Simulation summary

| Formula | Method | Remark | log10 k_∞ (s⁻¹), upper bound, 200 °C | log10 k_∞ (s⁻¹), upper bound, 300 °C | log10 k_∞ (s⁻¹), upper bound, 400 °C |
|---|---|---|---|---|---|
| the gas-phase reaction Ti(OEt)4 → Ti(OEt)3 + OEt | a collision-limit estimate on r2SCAN-D4//PBE0-D3(BJ) | not checked against measurements | -22.5 | -14.9 | -9.5 |
| gas-phase reaction HfCl3I → HfCl3 + I | a collision-limit estimate on ωB97M-V//PBE0-D3(BJ) | not checked against measurements | -20.8 | -14.3 | -9.8 |
| the gas-phase reaction InMe2(CF3) → InMe(CF3) + Me | a collision-limit estimate on r2SCAN-D4//PBE0-D3(BJ) | not checked against measurements | -9.0 | -4.3 | -1.1 |
| gas-phase reaction TaCl4Br → TaCl4 + Br | a collision-limit estimate on r2SCAN-D4//PBE0-D3(BJ) | not checked against measurements | -15.7 | -10.0 | -6.1 |